We ran r²SCAN on tetragonal Hg2GeSiAs4 (I-4, #82) (ε = +2% along [001], all other strain components zero) and found that its mean nearest-neighbor separation is 2.468 angstrom, its minimum distance from Ge to its nearest neighbors is 2.473 angstrom and its first-shell Ge bond distance (max.) is 2.473 angstrom. When orthorhombic TaVGe (Fmmm, #69) (with the lattice vectors of TaNbGe) is calculated with r²SCAN (remark: doubtful: two programs disagree under PBEsol), the mean nearest-neighbor separation is 2.587 angstrom. When ScRh3B2 (P6/mmm) (+3% shear strain between [0001] and [1-100]) is calculated with r²SCAN, the mean nearest-neighbor separation is 2.292 angstrom, the minimum distance from Rh to its nearest neighbors is 2.136 angstrom and the first-shell Rh bond distance (max.) is 2.201 angstrom. We ran r²SCAN on tetragonal Sr2NbO4 (I4/mmm, #139) (with the lattice vectors of Ba2NbO4) and found that its mean nearest-neighbor separation is 2.236 angstrom and its ⟨dNN⟩ (Sr site, 9-fold coordination) is 2.840 angstrom. We ran r²SCAN on cubic V3Pd (Pm-3n, #223) (with the lattice vectors of V3Ni) and found that its mean nearest-neighbor separation is 2.389 angstrom and its ⟨dNN⟩ (Pd site, 12-fold coordination) is 2.594 angstrom. We ran r²SCAN on MgInGaO4 (R3m) (-3% biaxial strain in the (0001) plane, other dimensions held) and found that its mean nearest-neighbor separation is 1.944 angstrom, its minimum distance from O to its nearest neighbors is 1.873 angstrom and its first-shell O bond distance (max.) is 2.149 angstrom. When monoclinic HfTa2VC2 (Pm, #6) (with the lattice vectors of TiTa2VC2) is calculated with r²SCAN, the mean nearest-neighbor separation is 2.099 angstrom and the ⟨dNN⟩ (Hf site, 3-fold coordination) is 2.219 angstrom. We ran r²SCAN on monoclinic Rb2I2BrCl (Cm, #8) ([001]–[010] shear strain: +2.25%) and found that its mean nearest-neighbor separation is 3.079 angstrom, its minimum distance from Rb to its nearest neighbors is 3.323 angstrom and its first-shell Rb bond distance (max.) is 3.886 angstrom.